Calculated properties

| Crystal | Symmetry | System | Theory | Remark | Apparent Hall density at T = 295 K based on the magnitude of the average R_H [×10²² cm⁻³] | μ_H/λ at 295 K (mean free path λ in nm) [cm²/Vs] |
|---|---|---|---|---|---|---|
| 4H-silver | P6₃/mmc | r2SCAN-optimized geometry | HSE06 + Boltzmann transport with a constant mean free path | the same calculation in r2SCAN missed its lab check | 9.08 | 0.795 |